Relaxed structures from a DFT study of the reaction HCOOH* → CHOH* + O* on Ir(211) precovered with 12.8 F per nm²

They can include metastable forms and reference structures, such as a clean host or a free molecule. Learned potentials proposed many of the starting structures, and made any amorphous part.

A slab (F14Ir72), relaxed in rev-vdW-DF2 with the first 36 atoms held:
86
Lattice="10.5678 0 0 -2.1136 10.3543 0 0 0 25" pbc="T T F"
Ir 9.511 0.863 6
Ir 7.397 2.589 6
Ir 5.284 4.314 6
Ir 3.17 6.04 6
Ir 1.057 7.766 6
Ir -1.057 9.492 6
Ir 3.523 0 6.788
Ir 1.409 1.726 6.788
Ir -0.705 3.451 6.788
Ir 7.75 5.177 6.788
Ir 5.636 6.903 6.788
Ir 3.523 8.629 6.788
Ir 5.988 0.863 7.575
Ir 3.875 2.589 7.575
Ir 1.761 4.314 7.575
Ir -0.352 6.04 7.575
Ir 8.102 7.766 7.575
Ir 5.988 9.492 7.575
Ir 0 0 8.363
Ir 8.454 1.726 8.363
Ir 6.341 3.451 8.363
Ir 4.227 5.177 8.363
Ir 2.114 6.903 8.363
Ir 0 8.629 8.363
Ir 2.466 0.863 9.151
Ir 0.352 2.589 9.151
Ir 8.806 4.314 9.151
Ir 6.693 6.04 9.151
Ir 4.579 7.766 9.151
Ir 2.466 9.492 9.151
Ir 7.045 0 9.938
Ir 4.932 1.726 9.938
Ir 2.818 3.451 9.938
Ir 0.705 5.177 9.938
Ir -1.409 6.903 9.938
Ir 7.045 8.629 9.938
Ir 9.49 0.856 10.709
Ir 7.377 2.569 10.738
Ir 5.269 4.29 10.736
Ir 3.169 6.013 10.714
Ir 1.049 7.758 10.68
Ir -1.067 9.487 10.678
Ir 1.391 1.703 11.508
Ir 9.858 3.427 11.512
Ir 7.748 5.172 11.501
Ir 5.618 6.898 11.507
Ir 3.495 8.61 11.506
Ir 1.389 10.327 11.51
Ir 3.867 2.562 12.349
Ir -0.323 6.029 12.281
Ir 8.096 7.78 12.283
Ir 5.956 9.501 12.3
Ir 5.957 0.865 12.374
Ir 1.775 4.3 12.359
Ir 2.101 6.89 13.031
Ir -0.024 8.606 13.004
Ir 8.436 10.34 13.033
Ir 8.49 1.773 13.063
Ir 6.396 3.525 13.064
Ir 4.275 5.224 13.057
Ir 2.419 0.799 13.811
Ir 0.37 2.568 13.808
Ir 8.856 4.37 13.791
Ir 6.742 6.116 13.786
Ir 4.557 7.787 13.802
Ir 2.427 9.444 13.813
Ir -1.392 7.054 14.548
Ir 4.771 1.582 14.648
Ir 2.752 3.307 14.629
Ir 0.722 5.282 14.587
Ir 7.159 8.67 14.562
Ir 4.868 10.228 14.611
F 8.201 1.482 15.114
F 6.099 3.155 15.088
F 4.057 4.873 15.102
F 1.944 0.231 15.595
F 4.24 7.369 15.65
F 1.98 8.877 15.602
F 0.025 2.171 15.653
F 8.618 4.083 15.674
F 6.529 5.833 15.679
F -0.225 6.452 16.12
F 5.848 0.637 16.196
F 1.67 4.371 16.157
F 6.242 9.339 16.203
F 3.673 2.384 16.264
